Simulation summary

* (001) ZnAu8Hf2 surface (Immm), thickness t = 6.3 Å: DFT (r2SCAN) nearest-neighbor distance averaged over all atoms 2.720 angstrom, slab thickness between the outermost nuclei 4.782 angstrom, separation of the closest pair of atoms 2.657 angstrom
* Zn2AuTi, (110)-oriented film, about 9 Å thick, with magnesium in place of the outermost zinc: vdW-DF2 density of states within about 0.2 eV of the Fermi energy 0.631 states/eV per atom